Simulation summary

SnPtS4 (C2/m) | HSEsol | calculated band gap 1.27 eV
LuCs3Cl3Br3 (R3m) | PBEsol | calculated band gap 4.35 eV
RuLaBa2O6 (P-1), ε = +2% along [100], all other strain components zero | HSE06@PBE | calculated band gap 2.17 eV
Y2MgO4 (I4/mmm), under 4 GPa | optB88-vdW | calculated band gap 3.15 eV
InB3N3As (Pmm2) | LDA | calculated band gap 0.00 eV
AlB3N4 (Imm2), at 1 GPa | PBE0@PBE | calculated band gap 4.46 eV
ordered ZnS0.875Se0.125 (P3m1) | PBE0@PBE | calculated band gap 3.66 eV
L12 FePd3 (Pm-3m) | AM05 | calculated band gap 0.00 eV; vs expt.: band gap = 0 eV (a metal, no gap)
ZnCd3Se2Te2 (Cm), uniaxial strain ε = -1% along [001] | HSE06@PBE | calculated band gap 1.22 eV
PdBi (P2_1/c) | r²SCAN | calculated band gap 0.00 eV; vs expt.: PdBi (orthorhombic, Cmc21): band gap = 0 eV (a metal, no gap)
B1 LiBr, under 1.5 GPa | r²SCAN | calculated band gap 6.23 eV; vs expt.: LiBr (NaCl structure, Fm-3m) at ambient pressure: band gap = 7.6 eV
AlInO3 (R3c) | HSE06 | calculated band gap 3.87 eV
geikielite (MgTiO3) (R-3) | GW (G₀W₀@PBEsol) | calculated band gap 5.64 eV; vs expt.: band gap = 3.7 eV (geikielite)
ZrCuH6 (R-3m) | WC | calculated band gap 0.00 eV
In6TeS2Se3, ultrathin sheet, biaxial strain ε∥ = +1.2% | PBE | calculated band gap 1.28 eV
Li6NBr3 (Fm-3m), at 12 GPa | GW (G₀W₀@PBE) | calculated band gap 3.77 eV